DFT results

According to r2SCAN on r2SCAN+rVV10 geometries, a surface W atom (bonded to 10 W, and to 2 C of the adsorbate; 0.1 Å above the adsorbate-free surface's top heavy atom) beside intact adsorbed 1,3-dimethylimidazol-2-ylidene on W(110) (clean surface) (coverage 0.88 × 10¹⁴ cm⁻²) has an atoms-in-molecules (AIM) charge on W in the ground state of 0.24 e and a Bader charge on W in the core-hole state, including the charge of the hole of -0.35 e.